With DFT-r2SCAN, we obtain for H_i in a-In-Si-O (In:Si = 14:1) (152-atom model no. 1, E_F = E_CBM, chemical potential from ½H2) (remark: a learned potential made the glass; not checked against measurements; the trap may ionise in a larger cell) a formation energy of a hydroxyl with two nearby trapped electrons at the most stable site in charge state -1 of 1.37 eV. With HISS, we obtain for amorphous indium tungsten zinc oxide (In:W:Zn = 3:1:2 in atomic ratio) with interstitial hydrogen (155-atom model no. 6, E_F = E_CBM, chemical potential from ½H2) (remark: a learned potential made the glass; not checked against measurements; includes a lasting rearrangement of the glass) a formation energy of a hydroxyl with two nearby trapped electrons at the most stable site in charge state -1 of -1.58 eV.